Calculated properties

## non-crystalline HfF4, ligand transfer F* + SiCl(CH3)3 → Cl* + SiF(CH3)3, which hands Cl to a top Hf atom (originally bonded to 6 F), surface unit cell of 1.39 nm²
transition-state theory on ωB97M-V//r²SCAN+rVV10 results
remark: r2SCAN+rVV10 missed its lab check on barriers; one site of one small amorphous model
log10 of the rate constant of crossing the barrier in s⁻¹ (from the adsorbed state, 150 °C): 5.7
log10 of the rate constant of crossing the barrier in s⁻¹ (from the adsorbed state, 250 °C): 7.0
log10 of the rate constant of crossing the barrier in s⁻¹ (from the adsorbed state, 350 °C): 7.9

## TiSi2 (space group Cmcm, No. 63), interstitial N atom, 1 bar N2 atmosphere, in the absence of compound formation
r²SCAN+rVV10 on rescaled r²SCAN geometries results
remark: not checked against measurements
log10 of the solubility in N atoms per host atom (100 °C): -19.0
log10 of the solubility in N atoms per host atom (400 °C): -12.8
log10 of the solubility in N atoms per host atom (800 °C): -9.9

## interstitial H near the interface of amorphous HfO2 on monolayer WS2, 0.4 Å into the monolayer WS2 from interface 2, bonded to 1 O at charge +1, bonded to 1 Hf at charge -1
HSE06+D3(BJ) results
remark: one site in one model; this method missed its lab check
effective correlation energy U (charge 0): -3.07 eV

## amorphous Ga-Zn oxide (Ga:Zn = 2:1), O atom (bonded to 2 Ga and 1 Zn at 1.86 to 2.12 Å), defect-free, quenched sample 7
LAK on r²SCAN geometries results
remark: such values missed their lab check; a learned potential made the glass
quadrupole coupling C_Q of ¹⁷O: 4.12 MHz

## 4H-SiC, substitutional vanadium impurity at the Si site complexed with a substitutional Ga impurity at the Si site, on a hexagonal Si lattice site and a quasi-cubic Si lattice site, respectively, total spin moment 0 μB in the 0 charge state and 1 μB in the -1 charge state
r²SCAN results
remark: such values missed their lab check
relaxation energy (charge 0, from the geometry of charge -1): 0.31 eV
Huang Rhys factor (charge 0, from the geometry of charge -1): 3.8
effective phonon energy (charge 0, along the 0/-1 configuration coordinate): 74 meV
relaxation energy (charge -1, from the geometry of charge 0): 0.32 eV
Huang Rhys factor (charge -1, from the geometry of charge 0): 3.9
effective phonon energy (charge -1, along the 0/-1 configuration coordinate): 73 meV

## reaction Cu(hfac)(vtms)(g) + 2 Al(CH3)3(g) + 2 H2(g) → CuAl(s) + Al(hfac)(CH3)2(g) + vtms(g) + 4 CH4(g), hfac: hexafluoroacetylacetonate, vtms: vinyltrimethylsilane, SiC5H12
r²SCAN+rVV10//rev-vdW-DF2 results
remark: this method missed its lab check, putting depositions too far uphill
electronic reaction energy: -5.42 eV
reaction free energy with each gas at 1 bar (200 °C): -5.38 eV
reaction free energy with each gas at 1 bar (300 °C): -5.44 eV
reaction free energy with each gas at 1 bar (400 °C): -5.48 eV

## amorphous GaZnO_x (Ga/Zn = 1/5), O atom (bonded to 1 Ga and 2 Zn; 3.94 Å from the defect) at interstitial H (charge -1; as a hydroxyl; nearest metals Ga at 2.3 Å, Zn at 2.6 Å, Zn at 2.7 Å, Ga at 2.7 Å and Ga at 3.4 Å)
LAK on r²SCAN geometries results
remark: such values missed their lab check; a learned potential made the glass; metals trap two of the electrons, and in HSE06 such forms are almost never as stable as charge +1
quadrupole coupling C_Q of ¹⁷O: 4.35 MHz

## gas-phase dissociative electron attachment e⁻ + MnCp(CO)(NCMe) → MnCp(CO)⁻ + MeCN, NCMe: acetonitrile
PBE0-D3(BJ)//ωB97X-D3(BJ) results
remark: not checked against measurements; a ground state's spin is unsure
thermochemical threshold energy at 0 K: -0.04 eV

## amorphous InGaZnO4 with a surface OH density of 6.9 nm⁻², reaction OH* + NH3 → NH2* + H2O (surface group's replacement), 1.16 nm² surface cell
transition-state theory on RPBE//r²SCAN+rVV10 results
remark: not checked against measurements; a higher saddle may lie on the way; one patch of a glass that a learned potential made; the barrier may be largely the molecule's release from another site
log10 of the rate of crossing the barrier in s⁻¹ (from the gas at 1 Torr, per free site, 200 °C): -5.6
log10 of the rate of crossing the barrier in s⁻¹ (from the gas at 1 Torr, per free site, 300 °C): -4.4
log10 of the rate of crossing the barrier in s⁻¹ (from the gas at 1 Torr, per free site, 400 °C): -3.5
log10 of the rate constant of crossing the barrier in s⁻¹ (from the adsorbed state, 100 °C): -1.1
log10 of the rate constant of crossing the barrier in s⁻¹ (from the adsorbed state, 200 °C): 1.7
log10 of the rate constant of crossing the barrier in s⁻¹ (from the adsorbed state, 300 °C): 3.5

## Ta (space group Im-3m), kink in the step along [1-11] on the (110) surface, unreconstructed, from the vicinal (13 11 -4) surface with kinks 9.5 Å apart and terraces 9.6 Å wide
GGA-PBEsol results
remark: not checked against measurements; not converged with the slab's thickness or the k-mesh; depends on the convention for the step's length, here its perpendicular projection
kink formation energy (of one of its two sorts of kink): 182 meV

## pristine aluminum (111) substrate, Pt atom (in C3H9Pt; bonded to 3 C, and to 4 Al of the surface) of reacted Pt(MeCp)Me3 (split into C3H9Pt (on Al) and C6H7 (on Al)), at a coverage of 0.91/nm²
r²SCAN ΔSCF on r²SCAN+rVV10 geometries results
remark: its lab check passed, but had no case like this; its calibration, in a metal, may not carry over; other products may be lower; less sure for a transition metal in a compound
core-level Pt 4f7/2 binding energy (from the Fermi level, calibrated to one measured line): 72.89 eV

## Nb on W's site beside C on S's site in free-standing monolayer 2H-WS2
rev-vdW-DF2 results
remark: such values missed their lab check
transition level above valence band (+1/0): -0.23 eV
transition level below conduction band (+1/0): 2.10 eV
transition level relative to the vacuum level (+1/0): -6.16 eV
transition level above valence band (0/-1): 0.61 eV
transition level below conduction band (0/-1): 1.25 eV
transition level relative to the vacuum level (0/-1): -5.32 eV